Simulation summary

crystal & symmetry & functional & result \\
\hline
CaCu$_2$Si & R3m, rhombohedral & DFT-r2SCAN & nearest neighbours (Cu–Si) 2.37 Å; nearest neighbours (Cu–Cu) 2.42 Å; nearest neighbours (Ca–Cu) 2.90 Å \\
KMgAlCl$_6$ & P-31c, trigonal & r²SCAN+rVV10 shifted to the HSE06 gap & refractive index at 589 nm (across c) 1.67; refractive index at 589 nm (along c) 1.66 \\
Pu$_2$Ni$_4$GaSi$_3$ & P-4m2, tetragonal & DFT-r2SCAN & plasma frequency 2.31 eV; rms Fermi velocity 1.84 ×10⁵ m/s; resistivity times mean free path 19.0 ×10⁻¹⁶ Ω m²; lowest plasma frequency 1.21 eV; highest plasma frequency 2.70 eV; resistivity times mean free path along best axis 14.5 ×10⁻¹⁶ Ω m² \\
BaSnOS & Pbcm, orthorhombic & r²SCAN+rVV10 & electrons per atom (filled shells, O 2p) 5.1; band centre from the valence band top (filled shells, O 2p) -3.00 eV; electrons per atom (filled shells, S 3p) 5.1; band centre from the valence band top (filled shells, S 3p) -1.19 eV \\
Ba$_2$Sr$_5$Ca$_2$ & C2/m, monoclinic & DFT-r2SCAN & volume 56.6 Å³/atom \\
LaY$_2$Pd$_9$ & P4/mmm, tetragonal & DFT-r2SCAN & unscreened plasma energy of free electrons 4.15 eV; least unscreened plasma energy over polarisations 3.72 eV; lowest plasmon 1.02 eV; width of clear window above plasmon 0.00 eV; sunlight absorbed by an opaque piece 52 %; daylight through a 10 nm film 21 % \\
FeNi$_6$Pt & P4/mmm, tetragonal & DFT-r2SCAN & bulk modulus 219 GPa \\
Co$_3$Cu$_2$Ga$_8$ & Cmmm, orthorhombic & DFT-r2SCAN & electrons per atom (filled shells, Co 3d) 8.0; band centre from the Fermi level (filled shells, Co 3d) -1.60 eV; electrons per atom (filled shells, Cu 3d) 9.7; band centre from the Fermi level (filled shells, Cu 3d) -4.07 eV; electrons per atom (filled shells, Ga 4s) 1.1; band centre from the Fermi level (filled shells, Ga 4s) -6.92 eV \\
Ba2InNpS6 & P21/c & r²SCAN+rVV10 & magnetisation 0.090 T \\
La3CoIn & P63/mmc & DFT-r2SCAN & resistivity times mean free path along worst axis 31.5 ×10⁻¹⁶ Ω m² \\
SrCu$_2$ZnGa & Imm2, orthorhombic & DFT-r2SCAN & electrons per atom (filled shells, Ga 4p) 3.1; band centre from the Fermi level (filled shells, Ga 4p) -2.43 eV \\
CuZnPdO4 & Imma & DFT-r2SCAN & formation energy -0.91 eV/atom \\